Simulation summary

Task: estimate the r²SCAN result for Ca1 O6 Os2 in P$\bar{3}$1m.
Answer: magnetic moment per atom 0.7 Bohr magnetons per atom

Task: estimate the G0W0 with the Bethe-Salpeter equation (from r2SCAN) result for B3 Li1 N6 Sr4 in Im$\bar{3}$m.
Answer: lowest direct exciton energy (G0W0+BSE) 4.26 eV and calculated exciton binding energy included in the optical gap 0.60 eV